Simulation summary

Crystal, Space group, System, Functional, Remark, Result
Nb9O21(PO4), I-4, "Ti on Nb's site, site 8g at 0.11 0.22 -0.01", r2SCAN with HSE06 band edges, "By its imaginary polar vibration the perfect crystal would distort at 0 K, and these numbers are for the undistorted form", no. of unpaired e⁻ (charge +2) 1; no. of unpaired e⁻ (charge +1) 0.00; no. of unpaired e⁻ (charge -1) 0.00
HgZn3Se4, Pmn21, Hg vacancy, r2SCAN+rVV10 with HSE06 band edges, further charges may be stable, no. of unpaired e⁻ (charge +2) 0.00; no. of unpaired e⁻ (charge -1) 1; no. of unpaired e⁻ (charge -2) 0.00
CaMg(AsO₄)F, "C2/c, monoclinic", arsenic monovacancy, r2SCAN with HSE06 band edges, -, no. of unpaired e⁻ (charge -3) 0.00; no. of unpaired e⁻ (charge -4) 1; no. of unpaired e⁻ (charge -5) 0.00
Cu₂InAlTe₄, "I4̄, tetragonal", tin substitutional on indium, r2SCAN+rVV10 with HSE06 band edges, -, no. of unpaired e⁻ (charge +1) 0.00; no. of unpaired e⁻ (charge 0) 1; no. of unpaired e⁻ (charge -1) 0.00
ThNBr, P4/nmm, Se on Br's site, r2SCAN+rVV10 with HSE06 band edges, further charges may be stable, no. of unpaired e⁻ (charge 0) 1; no. of unpaired e⁻ (charge -1) 0.00
Bi₃B₅O₁₂, "Pnma, orthorhombic", "silicon substitutional on boron, Wyckoff 4c, x = 0.2, y = 0.25, z = 0.99", r2SCAN+rVV10 with HSE06 band edges, -, no. of unpaired e⁻ (charge +1) 0.00; no. of unpaired e⁻ (charge 0) 1; no. of unpaired e⁻ (charge -1) 0.00
Pb₅Zr₄TiO₁₅, "Cm, monoclinic", "lead monovacancy, site 2a: -0.0 0 0.8", r2SCAN with HSE06 band edges, -, no. of unpaired e⁻ (charge -1) 1; no. of unpaired e⁻ (charge -2) 0.00
Y3CuGeS7, P63, Y vacancy, r2SCAN with HSE06 band edges, further charges may be stable, no. of unpaired e⁻ (charge +3) 0.00; no. of unpaired e⁻ (charge +1) 0.00; no. of unpaired e⁻ (charge -1) 0.00; no. of unpaired e⁻ (charge -2) 1; no. of unpaired e⁻ (charge -3) 0.00
Mg₆SnO₈, "Fm3̄m, cubic", magnesium monovacancy, r2SCAN with HSE06 band edges, "The perfect crystal gains by a distortion that a defect or a carrier set off in another calculation, so it is probably unstable at 0 K, and these numbers are for the undistorted form", no. of unpaired e⁻ (charge -1) 1; no. of unpaired e⁻ (charge -2) 0.00
SrBiS₂F, "P4/nmm, tetragonal", lithium substitutional on strontium, r2SCAN+rVV10 with HSE06 band edges, "further charges may be stable; By its imaginary polar vibration the perfect crystal would distort at 0 K, and these numbers are for the undistorted form", no. of unpaired e⁻ (charge 0) 1; no. of unpaired e⁻ (charge -1) 0.00
CsNaTiO₃, "Cmcm, orthorhombic", cesium monovacancy, r2SCAN with HSE06 band edges, further charges may be stable, no. of unpaired e⁻ (charge 0) 1; no. of unpaired e⁻ (charge -1) 0.00
wurtzite BeSe, "P6₃mc, hexagonal", copper at an interstitial site, r2SCAN with HSE06 band edges, -, no. of unpaired e⁻ (charge +1) 0.00; no. of unpaired e⁻ (charge 0) 1; no. of unpaired e⁻ (charge -1) 0.00